At the r2SCAN+rVV10 level, a short-circuited metal-insulator-metal stack (metal: Pt(111), insulator: wurtzite Al0.67Sc0.33N(0001)) (8 cation planes thick, ordered alloy with zigzag chains of the rarer cation, fcc Pt strained to fit the film, abrupt single-domain model, polarized from bottom to top, with one N moved from the film's outermost layer into the electrode at the top interface, one per 55 Å², neutral cell) (remark: not checked against measurements) shows a distance of the closest scandium atom from the vacancy site in the optimised geometry of 2.44 Å, a distance of the closest platinum atom from the vacancy site in the optimised geometry of 2.08 Å, a distance of the closest nitrogen atom from the vacancy site in the optimised geometry of 3.00 Å, a distance of the closest aluminum atom from the vacancy site in the optimised geometry of 2.08 Å and a distance from the moved N to the nearest Pt after relaxation of 1.95 Å.